Calculated properties

Compound; Space group; System; Functional; Remark; Defect formation energy [eV]
In1 Nb1 Ti2; P4/mmm, #123; In(Nb)⁰, 32-site supercell, all Δμ = 0 relative to the elemental phases; r2SCAN; -; -0.25
S7 Sc5; C2/m, #12; V(S)⁰ (site 2 of 4), 36-atom cell, Sc-rich growth conditions; LDA; doubtful: it includes the strain energy of another functional's geometry; 0.69
Ba1 Cr1 F8 Sr2; P1̄, #2; Cuᵢ⁰, 36-site supercell, all Δμ = 0 relative to the elemental phases; PBEsol; -; 2.88
Ag3 Pd12 V1; P4/mmm, #123; neutral antisite vanadium on the Ag sublattice (site 1 of 2), 32-site supercell, all Δμ = 0 relative to the elemental phases; r2SCAN+D3(BJ)-ATM; doubtful: the cells may be in different spin or electronic states, so their differences needn't come from the stated change; -0.97
ordered W₀.₆₂₅Mo₀.₃₇₅; Pmm2, #25; Oᵢ⁰, 32-atom cell, W-rich growth conditions; r2SCAN; -; 0.05
Co6 Si4 Zr1; P6̄m2, #187; Si(Co)⁰ (12-fold site), 33-site supercell, all Δμ = 0 relative to the elemental phases; r2SCAN+rVV10; -; 0.85
Cd1 Cl6 Cs1 Tl1; P312, #149; Krᵢ⁰, 27-site supercell, all Δμ = 0 relative to the elemental phases; HSE06; -; 0.51
Al1 C2 Ta2 Zr1; P6₃/mmc, #194; V(C)⁰, 48-site supercell, all Δμ = 0 relative to the elemental phases; PBEsol; -; 2.33
Hf5S5Se3Te2; Cm; neutral Se-on-Te antisite (site 1 of 2), 30-atom cell, from the pure elements; mBEEF; doubtful: it includes the strain energy of another functional's geometry; -0.90
Ca2Cu4ZnGe3; P-4m2; neutral C interstitial, 30-atom cell, from the pure elements; PET-MAD-S 1.6 (machine-learned potential); -; 3.18
Ac1 H1 Li1 Sb1; P3m1, #156; Liᵢ⁰, 32-site supercell, all Δμ = 0 relative to the elemental phases; r2SCAN; doubtful; 1.75
C1 Mg1 Sc1 Y2; P4/mmm, #123; V(C)⁰, 30-site supercell, all Δμ = 0 relative to the elemental phases; PBEsol; -; 1.03
Ni3Au2CuSn6; P-3m1; neutral Au vacancy, 36-atom cell, from the pure elements; r2SCAN; -; 1.16
cubic Yb₄As₃; -; V(Yb)⁰, 28-atom cell, As-rich growth conditions; PET-OMat-S (machine-learned potential); -; -1.38
Pb3 Sb1 Zr5; P6₃/mcm, #193; Pb(Zr)⁰ (8-fold site), 36-site supercell, all Δμ = 0 relative to the elemental phases; HSE06; doubtful: it includes the strain energy of another functional's geometry; 2.54
Ge2Si3C3; Amm2; neutral Si vacancy (3-fold site), 32-atom cell, from the pure elements; vdW-DF-cx; doubtful: it includes the strain energy of another functional's geometry; -1.00
Al1 As7 Ga6; C2, #5; Al(Ga)⁰ (site 2 of 3), 56-site supercell, all Δμ = 0 relative to the elemental phases; LDA; doubtful: it includes the strain energy of another functional's geometry; -0.33
Ca2 Ga4 Pt1 Zn3; P4̄m2, #115; Pt(Ga)⁰ (site 2 of 3), 30-site supercell, all Δμ = 0 relative to the elemental phases; HSE06; doubtful: it includes the strain energy of another functional's geometry; -1.23
Hf4 Mg1 S8; C2/m, #12; V(Hf)⁰ (site 2 of 2), 26-site supercell, all Δμ = 0 relative to the elemental phases; HSE06; doubtful: it includes the strain energy of another functional's geometry; 2.84
zinc telluride; P3̄m1, #164; Te(Zn)⁰, 36-atom cell, Zn-rich growth conditions; HSE06+D3(BJ); doubtful: it includes the strain energy of another functional's geometry; 3.48
YInSe2; R-3m; neutral Y vacancy, 28-atom cell, from the pure elements; vdW-DF2; doubtful: it includes the strain energy of another functional's geometry; 6.26
Ge1 La1 Ni1; P4/nmm, #129; V(Ge)⁰, 24-site supercell, all Δμ = 0 relative to the elemental phases; PET-MAD-S 1.6 (machine-learned potential); -; 2.61
ordered Cd₀.₅Hg₀.₅S₀.₂₅Te₀.₇₅; P1, #1; V(Hg)⁰ (next to 2 S and 2 Te), 32-site supercell, all Δμ = 0 relative to the elemental phases; PET-OMat-S (machine-learned potential); -; 1.52
Co1 P1 Sr1 Zn1; P4/nmm, #129; V(P)⁰, 32-site supercell, all Δμ = 0 relative to the elemental phases; r2SCAN; -; 4.06